Calculated properties

At the B3LYP-D4/C-PCM level, the transition state in the aqueous cleavage of Zn-S in the Zn(OH)(H2O)2-SH model cluster of ZnS by the OH⁻ ion (3 further explicit waters, etchant at 1 mol/L, hydrolysis; at this point: Zn-O forms and Zn-S breaks) shows a r(Zn–S_leaving) of 3.098 Å, a modulus of the imaginary frequency ω_i of 77 cm⁻¹, an incipient Zn–O bond length of 2.186 Å and an entering group–reaction centre–leaving group angle of 158 degrees.